{"formula": "bare Pt(111) slab", "case": "one impact of a neutral 6.8 eV Xe atom, 45° off-normal incidence, aimed along a line 1.69 Å from one top-layer Pt atom and 0.41 Å from another, substrate temperature 0 K", "xc": "r²SCAN molecular dynamics", "remark": "one trajectory, not a mean", "maximum Xe penetration depth (measured from the highest target atom, negative above it) [angstrom]": -2.01, "closest approach d_min of the incident particle to any Pt atom [angstrom]": 2.21, "maximum recoil energy of any Pt target atom [eV]": 1.05}